fluorite-type PtAl2 (Fm-3m), neutral Pt vacancy, 48-atom cell
functional: r²SCAN
remark: doubtful
N(E) within ~0.4 eV of EF: 0.360 states/eV per atom

rhombohedral ordered Ga0.5Al0.5P (#160), (11-20) surface, 7.7 Å film
functional: GGA-PBE
remark: doubtful: it includes the strain energy of another functional's geometry
γ_surf: 0.8 J m-2

rhombohedral ClNZn2 (#160)
functional: PET-OMAD-S+D3(BJ) (machine-learned potential)
incompressibility: 58 GPa

trigonal CrMn3Te4 (#164), (10-10) surface, 7.1 Å film
functional: GGA-PBEsol
remark: not the ground state; doubtful
N(E) within ~0.2 eV of EF: 0.738 states/eV per atom
spin polarization ratio near the Fermi energy: 12.09 %

ordered InAlSe1.5Te1.5, Te_In[0] defect (5-fold site) in a sheet, 20-atom cell
functional: AM05
remark: doubtful
E_vac − EF: 4.7 eV

Be2I3Br (Cm)
functional: r2SCAN+D3(BJ)
ω_max(Γ) of the simulation cell: 528.8 cm^-1
mixing energy relative to BeBr2 and BeI2 in the Ibam structure: 6.031 meV atom⁻¹

KI (potassium iodide), (001) thin film, about 10 Å thick, with Rb for the outermost K
functional: PBE+D3
calculated energy gap: 4.0 eV

delta2-molybdenum mononitride, (10-10) surface, 7.5 Å film
functional: GGA-PBE
remark: doubtful: it includes the strain energy of another functional's geometry
γ_surf: 1.4 J m-2

9R metallic lithium (#166), (11-20) surface, 7.7 Å film
functional: r²SCAN
E_vac − EF: 2.8 eV
observed: Li (Im-3m): work function 2.93 eV (polycrystal, field emission)

ilmenite-type zinc metagermanate (#148), Zn_Ge[0] defect, 40-atom cell
functional: AM05
remark: doubtful: a missing or small moment may come from starting with too little spin, or none
calculated maximum gap around the Fermi energy: 2.384 eV
calculated energy gap between occupied and unoccupied states: 0.000 eV

orthorhombic InSe4V (#31), ultrathin sheet, 1 layer
functional: LDA
remark: doubtful
E_vac − EF: 5.7 eV

HgIn (R-3m), Si substituting for In, under +2.4% of biaxial strain in the (0001) plane, 12.5% Si
functional: PBEsol+D3(BJ)
N(E) within ~0.4 eV of EF: 0.413 states/eV per atom